Computed values

## ZnO (P63mc) at a doping level of 1.2×10²¹ cm⁻³ (2.78% substitution of Zn by Zr), periodically repeated neutral dopants, lattice constants fixed at the undoped r2SCAN values, no SOC
r2SCAN meta-GGA results
remark: not checked against measurements
Fermi level above the conduction band edge (undoped host with as many electrons in jellium): 1.691 eV

## the gas-phase dissociative electron attachment e⁻ + SiCl2Br2 → SiCl2Br + Br⁻
CCSD(T)//ωB97X-D3(BJ) results
remark: not checked against measurements
thermochemical threshold energy at 0 K: 0.59 eV